Ga<sub>3</sub>PSb<sub>2</sub> [C222] | DFT-PBE | mean atomic volume 27 Å^3/atom
ordered Zr<sub>0.25</sub>Hf<sub>0.75</sub>O<sub>2</sub> [C222] | rSCAN (remark: doubtful: it includes the strain energy of another functional's geometry) | heat of formation -3.8 eV/atom
Bi<sub>2</sub>Co<sub>2</sub>Cr<sub>2</sub>O<sub>9</sub> [P2<sub>1</sub>/c] | DFT-r2SCAN | magnetic moment 0.0 μB/atom
ordered In<sub>0.5</sub>Ga<sub>0.5</sub>Sb<sub>0.75</sub>As<sub>0.25</sub> [R3m] | PET-OMat-S (machine-learned potential) | arithmetic mean of the Voigt and Reuss shear moduli 22.91 GPa | Young's modulus E in the Hill approximation 58.20 GPa | elastic constant C<sub>11</sub> 76.47 GPa | elastic constant C<sub>12</sub> 26.93 GPa | elastic constant C<sub>13</sub> 22.00 GPa | elastic constant C<sub>33</sub> 85.11 GPa